DFT results

compound, space group, case, functional, remark, result
Y₃Fe₂Zn, "P4/mmm, no. 123", -, HISS, -, density of states within about 0.2 eV of the Fermi level 0.465 states/eV per atom; spin polarisation near the Fermi level 3.72 %; largest spin moment on one atom 3.506 μB
Ru₂AuAl₃, "P4/mmm, no. 123", on the lattice of Ru2CuAl3, DFT-PBEsol, -, "density of states within about 0.2 eV of the Fermi level 0.232 states/eV per atom; Drude plasma energy (mean over directions) 5.472 eV; Drude plasma energy (in the basal plane) 5.934 eV; Drude plasma energy (along c) 4.403 eV; resistivity times mean free path, ρλ (mean over directions) 13.93 10⁻¹⁶ Ω m²; resistivity times mean free path, ρλ (in the basal plane) 11.70 10⁻¹⁶ Ω m²"
Au₂TiAl, "Fm3̄m, no. 225", -, DFT (LDA), -, density of states within about 0.2 eV of the Fermi level 0.592 states/eV per atom; mean Fermi velocity 4.248 10⁵ m/s
Au3Cu, Pm-3m, "-4.5% uniaxial strain along [111], other dimensions held", TASK, doubtful, density of states within about 0.2 eV of the Fermi level 0.266 states/eV per atom; mean Fermi velocity 10.12 10⁵ m/s
RuIrCuAl₃, "P2/m, no. 10", -, v2-sregTM, -, density of states within about 0.2 eV of the Fermi level 0.402 states/eV per atom
Y₂Zn₆In, "P3̄m1, no. 164", -, r²SCAN+SOC, -, density of states within about 0.2 eV of the Fermi level 0.549 states/eV per atom
Ru₅Al₃, "P6̄m2, no. 187", -, DFT (LDA), -, density of states within about 0.2 eV of the Fermi level 0.704 states/eV per atom
alpha-TiAu, -, -, DFT-HSE06, -, density of states within about 0.2 eV of the Fermi level 0.414 states/eV per atom; mean Fermi velocity 5.425 10⁵ m/s